{"formula": "a-InGaZnO₄ at a low density of 5.53 g/cm³", "case": "Zn atom (bonded to 4 O; 2.50 Å from the defect) at interstitial H (charge +1; as a hydroxyl; nearest metals Ga at 2.3 Å, Ga at 2.3 Å, Zn at 2.5 Å, In at 2.9 Å and In at 3.0 Å)", "xc": "HSE06 on r²SCAN geometries", "remark": "such values missed their lab check; a learned potential made the glass; includes a lasting rearrangement of the glass", "⁶⁷Zn NQCC (C_Q) [MHz]": 15.2}